Calculated properties

- La₂Si₂O₇ glass, reaction La-O + HF → La-F + H-O of one molecule with one La-O bond, at one 2.45 Å bond picked as typical, with the attacked La bonded to 7 O, and the leaving O to 1 Si and 2 La at angles of 97° and 145° to the bond, in the product: r²SCAN+rVV10 (remark: a learned potential made the glass; other bonds change too; the molecule falls apart with no barrier) Bader charge of the attacked La 2.20 e, Bader charge of the leaving O -1.50 e, Bader charge of the molecule's F -0.80 e, Bader charge of the transferred H 0.65 e
- reduced-density amorphous InGaZnO₄ (ρ = 5.53 g cm⁻³), random atom, defect-free: HSE06 ΔSCF on r²SCAN geometries (remark: not checked against measurements; a learned potential made the glass) core-level O 1s binding-energy shift (relative to its element's mean in the defect-free film, mean over the 10 sites where it's bonded to 1 In, 1 Ga and 1 Zn) -0.14 eV, core-level O 1s binding-energy shift (relative to its element's mean in the defect-free film, mean over the 4 sites where it's bonded to 1 In, 1 Ga and 2 Zn) 0.29 eV, core-level Zn 2p binding-energy shift (relative to its element's mean in the defect-free film, mean over 16 sites) 0.00 eV, core-level Zn 2p binding-energy shift (relative to its element's mean in the defect-free film, lowest of 16 sites) -0.39 eV, core-level Zn 2p binding-energy shift (relative to its element's mean in the defect-free film, highest of 16 sites) 0.35 eV, scatter (1σ) of the core-level Zn 2p binding-energy shift (over 16 sites) 0.21 eV
- dication [Fe(C₆H₅O₃)(H₂O)₄]²⁺ in water, octahedral, sextet, ligand bound by 1 carbonyl O and 1 phenolic O; ligand, in any protonation state: maltolate: ωB97M-V/SMD//B3LYP-D4 with no outer waters Wiberg bond order from Fe to the ligand's phenolic O 0.53, Wiberg bond order from Fe to the ligand's carbonyl O 0.32, lowest Wiberg bond order from Fe to water 0.20, highest Wiberg bond order from Fe to water 0.22
- interstitial O in amorphous In-Zn oxide (In:Zn = 1:1), at a site where it rests at charge 0 as a peroxide ion, with O bonded to In at 2.19 Å, In at 2.23 Å, In at 2.30 Å, and O bonded to Zn at 1.99 Å, In at 2.27 Å: r2SCAN (remark: a learned potential made the glass; not checked against measurements, and a related check on crystals missed; a single hole may be bound too weakly; one site in one model; includes a lasting rearrangement of the glass) transition level below conduction band (0/-1) 0.63 eV, transition level below conduction band (-1/-2) 0.57 eV, transition level above valence band (0/-1) 0.20 eV, transition level above valence band (-1/-2) 0.26 eV
- indium gallium oxide (amorphous, 3 In per 1 Ga), In atom (bonded to 6 O at 2.06 to 2.45 Å), non-defective cell, melt-quench realization 2: HSE06 on r²SCAN geometries (remark: such values missed their lab check, which had only other elements; a learned potential made the glass) quadrupole coupling C_Q of ¹¹⁵In -213 MHz
- amorphous multicomponent oxide with In, Ga and Zn cations in a mole ratio of 2:2:1, O atom (bonded to 1 In, 1 Ga and 2 Zn; to 1 Ga and 2 Zn without the defect; 3.37 Å from the defect) at interstitial H (charge -1; as a hydroxyl; nearest metals Zn at 2.3 Å, Ga at 2.4 Å, Ga at 2.4 Å, In at 2.8 Å and In at 2.9 Å): r2SCAN (remark: not checked against measurements; a learned potential made the glass; it may ionize in a larger cell; metals trap two of the electrons, and in HSE06 such forms are almost never as stable as charge +1; without the cell's charged background, about 0.2 eV higher per unit of positive charge; with the core hole its sign may differ) initial-state O 1s binding-energy shift (relative to its element's mean in the defect-free film) 0.04 eV, initial-state O 1s binding-energy shift (relative to the same atom without the defect) 0.22 eV
- polar orthorhombic (Pca21) HfO2, (011) film at +2% biaxial strain, single domain, axis 1 the long one and 3 along the polarization as counted from fluorite: r2SCAN (remark: not checked against measurements) piezoelectric constant e33 -1.73 C/m², piezoelectric constant e31 -3.48 C/m², piezoelectric constant e32 -1.94 C/m², piezoelectric constant e15 -0.67 C/m², piezoelectric constant e24 0.50 C/m²
- β-Si3N4(0001) with 6.0 NH2 and 6.0 NH per nm², surface N atom (bonded to 2 Si, and to Zr of the adsorbate; 1.4 Å below the adsorbate-free surface's top heavy atom) beside the adsorbed product of the step N-H* + ZrCl4 → N-ZrCl3* + HCl, coverage 0.67 per nm²: PBEsol ΔSCF on r²SCAN+rVV10 geometries (remark: its lab check passed, but had no case like this; the product may have lower forms) core-level N 1s binding energy (from the vacuum level of the adsorbate-free surface, calibrated to one measured line) 400.10 eV, core-level N 1s binding-energy shift (relative to the substrate's own line) -0.45 eV
- hydroxylated β-Ga₂O₃(010) with 5.8 terminal and 5.8 bridging OH/nm², reaction O-H* + InCp → O-In* + CpH (first ligand exchange), cell cross-section 1.37 nm² parallel to the surface: RPBE//r²SCAN+rVV10 (remark: not checked against measurements) adsorption energy before reaction (negative if bound) 0.21 eV, reaction energy (from the separated reactants to the separated products) -0.38 eV, reaction energy (from the separated reactants to the separated products, at the best site found) -0.38 eV, reaction energy (from the separated reactants to the adsorbed products, before desorption) -0.20 eV, desorption energy of the gaseous product -0.18 eV
- dehydrated a-SiO₂ (strained, exposed Si sites, 1.4 free OH nm⁻²), Si atom (bonded to 2 N and 2 C) of intact adsorbed SiMe2(NMe2)2, adsorbate coverage of 0.69 per nm²: r²SCAN ΔSCF on r²SCAN+rVV10 geometries (remark: its lab check passed, but had no case like this; one small patch, and a learned potential made the glass; the surface is metastable, as it has a lower form) core-level Si 2p3/2 binding energy (from the vacuum level of the adsorbate-free surface, calibrated to one measured line) 107.43 eV, core-level Si 2p3/2 binding-energy shift (relative to the substrate's own line) -1.38 eV, initial-state part of the Si 2p3/2 shift (relative to the substrate's own line) -0.89 eV, final-state (screening) part of the Si 2p3/2 shift (relative to the substrate's own line) -0.49 eV
- HfCl4 adsorbed on diamond(100)-(2×1), with one H on each dimer atom, coverage 0.99 per nm², intact: r²SCAN+rVV10 (remark: not checked against measurements) adsorption energy (negative if bound) -0.39 eV
- tetragonal Mo₂N, cell and coordinates from the r²SCAN meta-GGA: PBEsol + Boltzmann transport with a constant mean free path (remark: not checked against measurements; the lattice has imaginary phonons at 295 K in one or more functionals) transverse orbital magnetoresistance Δρ/ρ (averaged over three axes, with field times mean free path at 100 T nm) 1.8 %, transverse orbital magnetoresistance Δρ/ρ (averaged over three axes, with field times mean free path at 1000 T nm) 47 %, longitudinal orbital magnetoresistance Δρ/ρ (averaged over three axes, with field times mean free path at 100 T nm) 0.77 %, longitudinal orbital magnetoresistance Δρ/ρ (averaged over three axes, with field times mean free path at 1000 T nm) 21 %
- a free-standing (001) film of 12 cation layers cut from polar orthorhombic (Pca21) Hf0.5Zr0.5O2, polar axis c, Hf and Zr in alternate planes, 1×2 cell, with 1 × (O²⁻ added on the positive face and O²⁻ taken off on the negative face) per 53 Å² cell: r²SCAN+rVV10 (remark: the same calculation in HSE06 missed its lab check; the k-mesh can miss a band edge) ionisation energy (from the bulk band edge, polarization's positive face) 7.58 eV, ionisation energy (from the bulk band edge, polarization's negative face) 7.75 eV
- cubic OsSi (osmium silicide) [Pm3̄m, No. 221], carbon displaced off-center from the silicon lattice site: RPBE + defect scattering theory (remark: not checked against measurements; spin-orbit coupling would change it) residual resistivity in the dilute limit 8.43 μΩ cm per at.%
- clean Ru(0001) surface, reaction RuCp2 → C10H9Ru* + H* (by C-H scission; RuCp2 = bis(cyclopentadienyl)ruthenium) at a full inhibitor layer of ethanol (bound by EtOH → C2H5O* + ½ H2; 5.7 per nm²), less one molecule per cell,, cell footprint 1.57 nm²: r²SCAN+rVV10 (remark: the inhibitors move aside, over an unknown barrier) Bader charge of the reacting Ru atom at the transition state 0.08 e, Bader charge of the reacting C atom at the transition state -0.28 e, Bader charge of the reacting H atom at the transition state -0.01 e
- amorphous multicomponent oxide with In, Ga and Zn cations in a mole ratio of 1:1:2, Zn atom (bonded to 5 O; 3.48 Å from the defect) at an O vacancy (charge +2; the missing O was bonded to 2 In and 2 Zn; nearest metals Zn at 1.7 Å, In at 2.6 Å, Ga at 3.0 Å, Zn at 3.1 Å and Zn at 3.2 Å): LAK on r²SCAN geometries (remark: such values missed their lab check; a learned potential made the glass; includes a lasting rearrangement of the glass) quadrupole coupling C_Q of ⁶⁷Zn 36.4 MHz
- the gas-phase ion-pair formation e⁻ + Re(OH)3 → Re(OH)2⁺ + OH⁻ + e⁻: ωB97M-V//ωB97X-D3(BJ) (remark: not checked against measurements; includes a large, rough spin-orbit shift; a ground state's spin is unsure) thermochemical threshold energy at 0 K 9.91 eV
- fluorinated monoclinic ZrO2(-111), with 18.0 F per nm², ligand transfer F* + SiCl2(CH3)2 → Cl* + SiFCl(CH3)2, which hands Cl to a top Zr atom (originally bonded to 5 F and 3 O), 1.33 nm² cell: HSE06-D3(BJ)//r²SCAN+rVV10 (remark: r2SCAN+rVV10 missed its lab check on barriers; the starting site has a lower form; the surface is metastable, as it has a lower form) activation barrier (from the adsorbed state) 1.19 eV, transition-state energy (relative to the separated reactants) 0.46 eV, reverse barrier (from the adsorbed products) 1.04 eV
- first transition state in the aqueous cleavage of the Si-Si bond of Si(SiH3)(OH)2-SiH3 (a cluster model of silicon) by H2F3⁻, 3 further explicit waters, etchant at 1 mol/L, associative path; at this point: Si-F forms and 3 H transfers: ωB97M-V/SMD//B3LYP-D4 Si-Si Wiberg bond order (bond to the leaving group) 0.92, intrinsic atomic orbital charge on the central Si 1.10 e, intrinsic atomic orbital charge on the leaving Si 0.33 e, Si-F Wiberg bond order (forming bond) 0.23
- breaking of the Nb-O bond in a cluster model of Nb₂O₅, NbO(OH)₂-ONbO(OH)₂, on reaction with HCl in the aqueous phase, with 3 extra waters treated explicitly, 1 mol L⁻¹ preassembled etchant, metal first coordinates the incoming group: ωB97M-V/SMD//B3LYP-D4 (remark: this method missed its lab check; includes the metal's uptake of water; the metal may hold too few waters; forms with a further bridge, which can be much lower, were left out) Gibbs energy of the product complex relative to the separated reactants (25 °C) -14.6 kJ/mol
- tetragonal LuAg₂ intermetallic [I4/mmm, No. 139], cell and coordinates from the r²SCAN meta-GGA: HSE06 ballistic conductance per area (across the (001) plane) 0.431 ×10¹⁵ S/m², ballistic conductance per area (across the (100) plane) 0.441 ×10¹⁵ S/m², ballistic conductance per area (across the (110) plane) 0.483 ×10¹⁵ S/m², ballistic conductance per area (across the (101) plane) 0.455 ×10¹⁵ S/m², ballistic conductance per area (across the (111) plane) 0.475 ×10¹⁵ S/m²
- pristine GaN (101̄0) facet, adsorbed product of the step MoO2Cl2 → MoO2Cl* + Cl*, adsorbate coverage of 1.01 per nm²: r²SCAN on r²SCAN+rVV10 geometries (remark: the product may have lower forms) shift of the vacuum level by the adsorbate (relative to the adsorbate-free surface) 0.94 eV
- gaseous Hf(SiMe3)(OMe)3⁻, doublet, anion of: trimethoxo(trimethylsilyl)hafnium: ωB97X-D3(BJ) (remark: the ion is at best metastable) largest O-Hf-Si angle 146 degrees
- the gas-phase reaction SbH2(OEt) → SbH + EtOH: transition-state theory on r²SCAN-D4//PBE0-D3(BJ) (remark: not checked against measurements; the products need a change of spin) log10 of the high-pressure rate constant in s⁻¹ (200 °C) -6.8, log10 of the high-pressure rate constant in s⁻¹ (300 °C) -3.3, log10 of the high-pressure rate constant in s⁻¹ (400 °C) -0.7